## CGaTi$_{6}$ (space group R$\bar{3}$, No. 148), species: Br Cl2 F2
r2SCAN meta-GGA results
energy given off on taking up solid Br: 2.06 eV per Br atom
mass of Br taken up in step 1 relative to initial sample mass: 129.9 %
energy release (−ΔE) on reactive uptake of Cl$_{2}$: 5.62 eV per molecule
first-step Cl$_{2}$ uptake by mass: 19.2 %
energy release (−ΔE) on reactive uptake of F$_{2}$: 9.98 eV per molecule
first-step F$_{2}$ uptake by mass: 15.4 %